Simulation summary

crystal, space group, system, functional, remark, result
alpha-quartz SiO2, -, "complex of a Mg atom occupying a Si lattice site and a C atom occupying a Si lattice site (Mg_Si–C_Si), in its lowest form at each charge", DD-r²SCAN, not checked against measurements, acceptor level (0/-) above Ev 3.79 eV
luzonite Ga0.75Al0.25As, P-43m, "P atom occupying a Ga lattice site (P_Ga), an ordered alloy", r²SCAN with HSE06 band edges, a charge may not be stable, acceptor level (0/-) above Ev 1.57 eV; acceptor level (0/-) below Ec 0.10 eV
zircon-type HfSiO4, -, "vanadium atom occupying a Hf lattice site, net spin 0 μB at charge +1 and 1 μB at charge 0", r²SCAN, this method missed its lab check, donor level (+/0) above Ev 1.01 eV; donor level (+/0) below Ec 4.99 eV
LiNbO3-type LiTaO3, -, Se atom occupying an O lattice site (Se_O), r²SCAN with HSE06 band edges, the host's gap is unsure, transition level (4+/2+) above Ev 2.29 eV; transition level (4+/2+) below Ec 3.15 eV; transition level (2+/0) above Ev 2.85 eV; transition level (2+/0) below Ec 2.59 eV
rutile SnO2, -, "Ga atom occupying a Sn lattice site (Ga_Sn), net spin 2 μB at charge +1 and 1 μB at charge 0, in a metastable form at charge 0", HISS, this method missed its lab check, donor level (+/0) above Ev 1.09 eV; donor level (+/0) below Ec 2.96 eV
wurtzite GaN, P6_3mc, "complex of the N vacancy and an In atom occupying a Ga lattice site (V_N–In_Ga), in its lowest form at each charge", r²SCAN, one charge would lose its carrier to a band; not checked against measurements, "donor level (+/0) above Ev 2.41 eV; dε(+1/0)/dP, referenced to the VBM -3 meV/GPa; linear pressure coefficient of E_CBM − ε(+1/0) 38 meV/GPa"
Mn atom inserted into amorphous Si3N4, -, mean over cells' lowest sites, PBEsol on r²SCAN geometries, not checked against measurements; a learned potential made the glass; the guest binds to a flaw of the glass in some cells; charge or spin leaves the guest in some cells; this method may prefer other sites; inside a band, triple donor level (3+/2+) above Ev -0.14 eV
interstitial Co atom located within the sheet of suspended monolayer InSe, -, -, rev-vdW-DF2, such values missed their lab check, double donor level (2+/+) above Ev -0.84 eV; double donor level (2+/+) below Ec 2.30 eV; CTL (+2/+1) w.r.t. vacuum -7.00 eV; donor level (+/0) above Ev 0.40 eV; donor level (+/0) below Ec 1.07 eV; CTL (+1/0) w.r.t. vacuum -5.76 eV
antimonselite (Sb2Se3), -, "Bi atom occupying a Se lattice site (Bi_Se), on the 4c site with 3 Sb neighbours at a mean 2.87 Å", G₀W₀@r²SCAN + r²SCAN+rVV10 relaxation energies, "spin-orbit coupling matters here, and is left out; a lower state may be missing; not converged with the cell's size; not checked against measurements", transition level (+/-) above Ev 0.81 eV
zircon (ZrSiO4), -, Ti atom occupying a Si lattice site (Ti_Si), HSE06, less sure for a partly filled d or f shell; the host's gap may be too narrow; this method missed its lab check, acceptor level (0/-) above Ev 5.40 eV; acceptor level (0/-) below Ec 1.05 eV
Al4Sb3As, P-43m, "H on Sb's site, an ordered alloy", HSE06, "spin-orbit coupling matters here, and is left out", transition level (2+/0) above Ev 0.34 eV; transition level (2+/0) below Ec 1.09 eV
alpha-Ge, -, "W on a lattice site (W_Ge), net spin 2 μB at charge 0 and 1 μB at charge -1", HSE06, the spin is unsure, acceptor level (0/-) above Ev 0.72 eV; acceptor level (0/-) below Ec 0.07 eV
zinc-blende BP, F-43m, K atom occupying a B lattice site (K_B), G₀W₀@r²SCAN + r²SCAN relaxation energies, not converged with the cell's size; not checked against measurements, donor level (+/0) above Ev 0.80 eV; acceptor level (0/-) above Ev 1.35 eV
cubic ZnTe, -, Sr atom occupying a Zn lattice site (Sr_Zn), DD-RSH-CAM, "spin-orbit coupling matters here, and is left out", transition level (2+/0) above Ev 0.35 eV; transition level (2+/0) below Ec 2.46 eV
monoclinic HfO2, -, "complex of the O vacancy and an Al atom occupying a Hf lattice site (V_O–Al_Hf), on the O site with 4 Hf neighbours at a mean 2.20 Å, net spin 0 μB at charge -1 and 1 μB at charge -2", HISS, the pair isn't bound at some charges; this method missed its lab check, double acceptor level (-/2-) above Ev 6.37 eV; double acceptor level (-/2-) below Ec 0.21 eV
B-Nb2O5, C2/c, Cu atom occupying a Nb lattice site (Cu_Nb), HSE06, less sure for a partly filled d or f shell; the host's gap is unsure; this method missed its lab check, transition level (3+/+) above Ev 1.01 eV; transition level (3+/+) below Ec 3.07 eV; donor level (+/0) above Ev 1.33 eV; donor level (+/0) below Ec 2.75 eV; transition level (0/3-) above Ev 1.81 eV; transition level (0/3-) below Ec 2.27 eV